Within r2SCAN + T-matrix and Boltzmann transport, a substitutional O impurity in diamond (carbon) (charge q = 0, 2S = 2, n_def = 1×10²⁰ cm⁻³) (remark: this method missed its lab check; leaves out scattering by the defect's spin or reorientation) is found to have a κ_lat(200 K) of 1660 W/m·K, a κ_lat(400 K) of 594 W/m·K and a κ_lat(600 K) of 467 W/m·K.
A Te substitutional on P in zinc-blende indium(III) phosphide ([defect] = 1×10²⁰ cm⁻³, q = +1, ignoring scattering from mobile carriers) was studied in HSE06 (partly with r2SCAN force constants) + T-matrix and Boltzmann transport (remark: the same calculation in r2SCAN missed its lab check on dopants that give free carriers; the defect's scattering is probably a little low), where its κ_lat(200 K) equals 39.4 W/m·K, its κ_lat(400 K) equals 22.1 W/m·K and its κ_lat(600 K) equals 15.2 W/m·K.